Computed values

gaseous WH2Cl, name: chlorodihydridotungsten
functional: binary-encounter-Bethe (BEB) theory on G0W0 levels//ωB97X-D3(BJ)
remark: not checked against measurements
rate coefficient for ionization by electron impact (Maxwell–Boltzmann distribution, k_BT_e = 2 eV): 4.6e-16 m³/s
rate coefficient for ionization by electron impact (Maxwell–Boltzmann distribution, k_BT_e = 3 eV): 3.3e-15 m³/s
rate coefficient for ionization by electron impact (Maxwell–Boltzmann distribution, k_BT_e = 5 eV): 1.9e-14 m³/s
rate coefficient for ionization by electron impact (Maxwell–Boltzmann distribution, k_BT_e = 10 eV): 8.7e-14 m³/s

gaseous SnF4(NH3), name: amminetetrafluorotin
functional: binary-encounter-Bethe (BEB) theory on G0W0 levels//ωB97X-D3(BJ)
remark: not checked against measurements
rate coefficient for ionization by electron impact (Maxwell–Boltzmann distribution, k_BT_e = 2 eV): 3.9e-17 m³/s
rate coefficient for ionization by electron impact (Maxwell–Boltzmann distribution, k_BT_e = 3 eV): 6.1e-16 m³/s
rate coefficient for ionization by electron impact (Maxwell–Boltzmann distribution, k_BT_e = 5 eV): 6.6e-15 m³/s
rate coefficient for ionization by electron impact (Maxwell–Boltzmann distribution, k_BT_e = 10 eV): 4.9e-14 m³/s